Task: estimate the r2SCAN+rVV10 result for ordered Ba<sub>2.5</sub>Sr<sub>2.5</sub>Bi<sub>3</sub> (space group Amm2).
Answer: shear modulus G 19.4 GPa, modulus of elasticity in tension 47.5 GPa, Poisson's coefficient ν 0.22, density 6.05 g/cm^3, bulk modulus under hydrostatic loading 27.8 GPa and Ranganathan–Ostoja-Starzewski anisotropy index 0.35

Q: What does DFT-r2SCAN give for Zn<sub>2</sub>CdCs<sub>2</sub>O<sub>4</sub> (space group C2/m)?
A: The principal component of the electric field gradient at the cesium site is -8.70 ×10²¹ V/m², the quadrupole asymmetry parameter for cesium is 0.47, the magnitude of e²qQ/h at the Cs site is 0.721 MHz, the highest-frequency Cs NQR line is 0.151 MHz, the principal component of the electric field gradient at the cadmium site is 24.2 ×10²¹ V/m² and the quadrupole asymmetry parameter for cadmium is 0.25.

Task: estimate the r2SCAN+U result for Zn2FeTa2O8 (space group C2/c).
Answer: electron effective mass m<sub>e</sub>* at 27° to [101] 2.3 m_e, electron effective mass m<sub>e</sub>* at 33° to [10−1] 4.8 m_e and effective electron mass in the b direction 17 m_e

Task: estimate the DFT-r2SCAN result for CdPd(CN)6 (space group Fm-3m).
Answer: mean atoms-in-molecules (AIM) charge on Cd 1.45 e, mean atoms-in-molecules (AIM) charge on Pd 1.01 e, mean atoms-in-molecules (AIM) charge on C 0.95 e and mean atoms-in-molecules (AIM) charge on N -1.36 e

Task: estimate the r2SCAN+rVV10 result for Eu<sub>2</sub>Ba<sub>2</sub>Sb<sub>2</sub>O (space group I4/mmm).
Answer: nearest-neighbour bond length d(Eu–O) 2.49 Å, nearest-neighbour bond length d(Ba–O) 2.98 Å and nearest-neighbour bond length d(Eu–Sb) 3.39 Å

Q: What does DFT-r2SCAN give for SnAlAsO<sub>6</sub> (space group P-31c)?
A: The E<sub>form</sub> is -2.06 eV atom⁻¹.

Q: What does DFT-r2SCAN give for Pd<sub>8</sub>AsP<sub>2</sub> (space group C2/m)?
A: The ρλ along the worst axis is 25.4 ×10⁻¹⁶ Ω m².

Q: What does DFT-r2SCAN give for Al<sub>3</sub>PdNi<sub>2</sub>Y<sub>3</sub> (space group P-62m)?
A: The Y 4d partial density of states at the Fermi level per eV per Y atom is 0.90, the Ni 3d partial density of states at the Fermi level per eV per Ni atom is 0.50, the Pd 4d partial density of states at the Fermi level per eV per Pd atom is 0.20 and the Al 3p partial density of states at the Fermi level per eV per Al atom is 0.71.

Q: What does r2SCAN+rVV10 give for HgAlICl4 (space group C2/m)?
A: The principal component of the electric field gradient at the aluminum site is 2.05 ×10²¹ V/m², the quadrupole asymmetry parameter for aluminum is 0.99, the magnitude of e²qQ/h at the Al site is 7.27 MHz, the highest-frequency Al NQR line is 1.92 MHz, the principal component of the electric field gradient at the iodine site is 65.7 ×10²¹ V/m² and the quadrupole asymmetry parameter for iodine is 0.80.

Task: estimate the r2SCAN+U result for Fe<sub>3</sub>VP<sub>4</sub>O<sub>16</sub> (space group Pm).
Answer: stiffness matrix element C<sub>11</sub> 134 GPa, stiffness matrix element C<sub>12</sub> 7.4 GPa, stiffness matrix element C<sub>13</sub> 52.5 GPa, stiffness matrix element C<sub>22</sub> 139 GPa, stiffness matrix element C<sub>23</sub> 3.0 GPa and stiffness matrix element C<sub>33</sub> 167 GPa

Task: estimate the r2SCAN+rVV10 result for La<sub>7</sub>Br<sub>12</sub>Cl (space group R-3).
Answer: m<sub>e</sub>* (DOS) 4.7 m_e, conduction-band effective DOS at room temperature 2.6e+20 cm^-3, energy separation to the next conduction band 0.00 eV, effective mass of holes 0.40 m_e, valence band DOS mass 3.7 m_e and effective DOS N<sub>v</sub> (T = 300 K) 1.8e+20 cm^-3

Task: estimate the DFT-r2SCAN result for Pt<sub>3</sub>IrLa<sub>2</sub>Sb<sub>4</sub> (space group P-4m2).
Answer: mean atomic volume 22.8 Å³/atom

Q: What does DFT-r2SCAN give for LiTaO3 (space group P213)?
A: The E<sub>form</sub> is -2.90 eV atom⁻¹.
In experiments on LiTaO3 (hexagonal, R3c), the formation enthalpy is -1419.2 kJ/mol (298 K).

Q: What does DFT-r2SCAN give for BaCl2·H2O (space group Pnma)?
A: The effective mass of holes in the a direction is 1.5 m_e, the hole eff. mass (b direction) is 2.9 m_e and the c-axis hole mass m<sub>h</sub>,c is 4.6 m_e.

Q: What does DFT-r2SCAN give for AlY<sub>2</sub>Si (space group Pmc2<sub>1</sub>)?
A: The stiffness matrix element C<sub>44</sub> is 50.6 GPa, the stiffness matrix element C<sub>55</sub> is 78.1 GPa and the stiffness matrix element C<sub>66</sub> is 56.3 GPa.

Q: What does r2SCAN+U shifted to the HSE06 gap give for ULuSr<sub>2</sub>O<sub>6</sub> (space group Fm-3m)?
A: The n(0) is 1.98, the ion-clamped dielectric constant is 3.91, the optical constant n at 589 nm is 2.02, the V-number is 32, the absorption threshold for vertical transitions at α = 1 μm⁻¹ is 5.02 eV and the calculated energy difference ΔE (absorption onset minus band gap) is 1.28 eV.